Computed values

amorphous Co70B18Fe12 / r2SCAN (remark: a learned potential made the glass; this method failed its lab check) / phononic thermal conductivity k_ph at 300 K 0.97 W m-1 K-1
amorphous Fe50Ni33P17 / r2SCAN (remark: a learned potential made the glass; this method failed its lab check) / phononic thermal conductivity k_ph at 300 K 0.87 W m-1 K-1
amorphous Co77Ta14P9 / r2SCAN (remark: a learned potential made the glass; some cells are partly ordered; this method failed its lab check) / phononic thermal conductivity k_ph at 300 K 0.70 W m-1 K-1
amorphous Co60Fe29Nb11 / r2SCAN (remark: a learned potential made the glass; some cells are partly ordered; this method failed its lab check) / phononic thermal conductivity k_ph at 300 K 0.96 W m-1 K-1
amorphous Fe64B28W8 / r2SCAN (remark: a learned potential made the glass; this method failed its lab check) / phononic thermal conductivity k_ph at 300 K 0.71 W m-1 K-1
amorphous Fe56Hf18Si16Ta10 / r2SCAN (remark: a learned potential made the glass; this method failed its lab check) / phononic thermal conductivity k_ph at 300 K 0.48 W m-1 K-1
amorphous Co66B23P11 / r2SCAN (remark: a learned potential made the glass; this method failed its lab check) / phononic thermal conductivity k_ph at 300 K 0.85 W m-1 K-1
amorphous Fe55Co34B11 / r2SCAN (remark: a learned potential made the glass; this method failed its lab check) / phononic thermal conductivity k_ph at 300 K 0.96 W m-1 K-1
amorphous Co66B20P14 / r2SCAN (remark: a learned potential made the glass; this method failed its lab check) / phononic thermal conductivity k_ph at 300 K 0.84 W m-1 K-1
amorphous Co65B20Si15 / r2SCAN (remark: a learned potential made the glass; this method failed its lab check) / phononic thermal conductivity k_ph at 300 K 0.89 W m-1 K-1
amorphous Fe61B24Si15 / r2SCAN (remark: a learned potential made the glass; this method failed its lab check) / phononic thermal conductivity k_ph at 300 K 0.83 W m-1 K-1
amorphous Fe69Co18Y13 / r2SCAN (remark: a learned potential made the glass; this method failed its lab check) / phononic thermal conductivity k_ph at 300 K 0.74 W m-1 K-1